Compound & Symmetry & System & Functional & Remark & Result \\
\hline
Si & Fd-3m & Ag on Si's site at the 90° Shockley partial, Burgers vector 1/6⟨112⟩, line along ⟨110⟩, glide plane (111), core structure: glide set, with the double-period reconstruction, one defect per 15.4 Å of line & HSE06 on r2SCAN geometries & the same calculation in r2SCAN missed its lab check & defect–dislocation interaction energy at E_F = E_g/2 above the VBM, attraction counted as positive, charge -1 at the core and 0 in bulk 1.38 eV; binding energy to the dislocation in charge state +1 (positive = attractive) 1.31 eV; binding energy to the dislocation in charge state 0 (positive = attractive) 1.20 eV; binding energy to the dislocation in charge state -1 (positive = attractive) 1.58 eV \\
AsGa & F-43m, cubic & N substituting for As at an undissociated screw dislocation, Burgers vector 1/2⟨110⟩, line along ⟨110⟩, core structure: glide set, reconstructed with a double period, one defect per 16.0 Å of line & dielectric-dependent r2SCAN hybrid on r2SCAN geometries & the same calculation in r2SCAN missed its lab check in Si & binding energy to the dislocation in charge state 0 (positive = attractive) 0.64 eV \\
CSi & P63mc, hexagonal & Si self-interstitial at the Si-core basal 90° Shockley partial, 4H polytype, Burgers vector 1/3⟨1-100⟩, line along ⟨11-20⟩, glide plane (0001), core structure: glide set, with the single-period reconstruction, one defect per 12.3 Å of line & dielectric-dependent r2SCAN hybrid on r2SCAN geometries & the same calculation in r2SCAN missed its lab check in Si; may include the metastable core's own relaxation & defect–dislocation interaction energy at E_F = E_g/2 above the VBM, attraction counted as positive, charge 0 at the core and +2 in bulk 4.07 eV \\